orthorhombic Pca2_1 HfO₂ with La and Al on 6.25% and 6.25% of the cation sites and compensating V_O on 3.12% of the O sites, stress-free, one quasi-random Hf28La2Al2O62 cell by r²SCAN+rVV10 (remark: not checked against measurements; the polar phase is strongly distorted) -> lattice constant a 5.247 Å, b-axis lattice parameter 5.039 Å, unit-cell edge c 5.084 Å
F-terminated α-cristobalite SiO₂(101) (4.9 F/nm²), C atom (bonded to 3 H and Si; one of 3 alike) of intact adsorbed SiMe3(NMe2), coverage 0.61 per nm² by r²SCAN+rVV10 -> d(C–H) 1.09 Å, d(C–Si) 1.86 Å, height along the surface normal, measured from the adsorbate-free slab's topmost heavy atom 1.1 Å
first transition state in the aqueous cleavage of the Ge-Ge bond of GeH2(GeH3)-GeH3 (a cluster model of germanium) by H3PO4, 3 further explicit waters, etchant at 1 mol/L, direct path with no adduct; at this point: Ge-O forms, Ge-Ge breaks and H transfer by B3LYP-D4/C-PCM -> distance between the central Ge and the leaving Ge 3.558 Å, imag. freq. (abs. value) 109 cm^-1, internuclear distance of the nascent Ge–O bond 1.915 Å, ∠(incoming group···central atom–leaving group) 166 °
TaC (tantalum carbide) (Fm-3m, #225), (111) facet, 15.5 Å slab, with a stepped cut in a cell of 6.31 × 6.31 Å at 60°, on one of the slab's two faces, for the C atom 2.26 Å below the outermost atom by DFT-r2SCAN -> net Bader charge -2.13 e, d_min(C-Ta) 2.218 Å
TiN (titanium nitride) (Fm-3m, #225) by PBEsol on rescaled r²SCAN geometries -> Fermi-level density of states D(EF) of the bulk crystal 0.404 states/(eV atom)
gas-phase reaction BCl2(dmp) → BCl2 + dmp, dmp: 3-dimethylaminopropyl by a collision-limit estimate on PBE0-D3(BJ) (remark: not checked against measurements) -> upper limit of log10 k∞ (k∞ in s⁻¹) at 200 °C -34.8, upper limit of log10 k∞ (k∞ in s⁻¹) at 300 °C -25.0, upper limit of log10 k∞ (k∞ in s⁻¹) at 400 °C -18.0
gas-phase unimolecular decomposition of the HfCl₃(NiPr₂) cation to HfCl₂(NiPr₂) + Cl⁺ by ωB97M-V//ωB97X-D3(BJ) (remark: not checked against measurements) -> reaction energy for dissociation at 0 K 10.17 eV
WSi₂ (tungsten disilicide) (I4/mmm, #139), unsupported (001) film with a thickness of 0.78 nm, made, 6 atomic layers, both faces Si-terminated and cut 1.29 Å above the next W layer, 300 K, current along [110] by PBEsol on rescaled r²SCAN geometries (remark: not checked against measurements) -> ballistic conductance per unit width G/W 6.67 G₀/nm, G_ballistic/A 0.663 ×10¹⁵ S/m², ratio of ballistic conductance per cross-sectional area to that of the bulk 4.82, electrical conductivity normalized to the bulk value for the same constant relaxation time 3.01
Cl-Si(100) surface (2×1, 1 Cl on each dimer atom), etch step (*O)(*Si)(*SiCl)SiCl + Cl2(g) → (*O)(*Si)SiCl2 + *SiCl2 (Cl2 breaking the Si-Si dimer bond; O inserted in one of its back bonds), 1.18 nm² cell by RPBE//r²SCAN+rVV10 (remark: r2SCAN+rVV10 missed its lab check on barriers; a lower path may exist) -> E(TS) − E(adsorbed reactants) 1.06 eV, transition-state energy relative to the separated reactants 1.18 eV, overall activation energy (maximum energy increase from any state to any subsequent state) 1.18 eV
bare AlN(10-10), band of the umbrella of CH3 bonded to N (mixed with the antisymmetric deformation of CH3 bonded to N; antisymmetric deformation of CH3 bonded to Si; the higher in wavenumber of 2 such; one mode per cell) at the reacting site after the step SiMe3(NMe2) → SiMe3* + NMe2*, 0.9 nm² cell by DFT-PBEsol (remark: not checked against measurements; the product may have lower forms; rough, from few k-points) -> infrared intensity per cell, sum of the two in-plane polarizations 2.2 km/mol
ferroelectric Pca21-phase Hf₀.₅Zr₀.₅O₂ with uncompensated V_O (1.56% of O sites), (111) film at 0% biaxial strain, one quasi-random Hf16Zr16O63 cell, single domain, axis 1 the long one and 3 along the polarization as counted from fluorite by DFT-PBEsol (remark: not checked against measurements) -> stiffness coefficient C11 376 GPa, stiffness coefficient C22 379 GPa, stiffness coefficient C33 359 GPa, stiffness coefficient C23 124 GPa, stiffness coefficient C13 115 GPa, stiffness coefficient C12 150 GPa
gas-phase reaction of Pt(CH₃)₂(CO)₂ with HCl giving the oxidative-addition product PtH(CH₃)₂Cl(CO)₂ by ωB97X-D3(BJ) -> Hirshfeld partial charge on the Pt atom of the first reactant 0.27 e, Cl–H interatomic distance for the bond undergoing reaction in the second reactant 1.28 Å, Mayer's bond order for the reacting chlorine-hydrogen bond in the second-listed reactant 0.99, net atomic charge of Cl in the second reactant from Hirshfeld analysis -0.13 e